Calculated properties

Q: What does HSE06 hybrid DFT give for trigonal Mn5P2Te2 (P-3m1, trigonal)?
A: The magnetic moment is 0.00 Bohr magnetons per atom.

Task: estimate the r2SCAN meta-GGA result for hexagonal Ba-Ga-Sn compound BaGaSn (P6_3/mmc, hexagonal).
Answer: formation energy from the elements -0.67 eV/atom

Task: estimate the r2SCAN meta-GGA result for hexagonal lanthanum nickel boride LaNi4B (P6/mmm, hexagonal).
Answer: modulus of rigidity 71 GPa and elastic modulus 185 GPa

Q: What does r2SCAN+rVV10 give for monoclinic rhenium chloride ReCl4 (C2, monoclinic)?
A: The volume is 25.4 Å³/atom.